DFT results

formula	space group	case	functional	volume per atom [Å^3/atom]
GaFe2	Cmmm	at 3 GPa	PBEsol	11.6
PdRh	P4/mmm	-2.4% uniaxial strain along [110]	MACE-MPA-0 (machine-learned potential)	14.7
Sr2MgWO6 (strontium magnesium tungstate)	Fm-3m	-	AM05	12.4
AlSc2Y2N5	R3m	-	PBEsol	11.8
Re2AuGa	P4/mmm	-	LAK	15.5
Hf2Ba2O5S	Pmmm	-	PET-OMat-S (machine-learned potential)	16.7
Ni2GaAs	Pmc21	+1% biaxial strain in the (001) plane	PBEsol	13.3
Na2As2SnS6	P-3	-	SevenNet-0 (machine-learned potential)	23.8